Calculated properties

interstitial O near the interface of amorphous La2O3 on amorphous SiO2, 2.7 Å into the amorphous La2O3 from interface 1, bonded to 2 La + 1 O at charge 0, bonded to 3 La + 1 Si at charge -2 | HSE06 (remark: one site in one model; includes a wider rearrangement of the stack; the defect moves or rebonds away from this site; not converged with the cell's size; this method missed its lab check) | transition level above valence band of amorphous La2O3 (0/-2) 1.57 eV | transition level below conduction band of amorphous La2O3 (0/-2) 3.16 eV | transition level above valence band of amorphous SiO2 (0/-2) 3.66 eV | transition level below conduction band of amorphous SiO2 (0/-2) 3.81 eV
an O vacancy near the interface of amorphous La2O3 on amorphous HfO2, 0.4 Å into the amorphous La2O3 from interface 2, at a site bonded to 1 Hf + 3 La | TASK (remark: one site in one model; the same calculation in HSE06 missed its lab check) | transition level above valence band of amorphous La2O3 (+1/0) 3.65 eV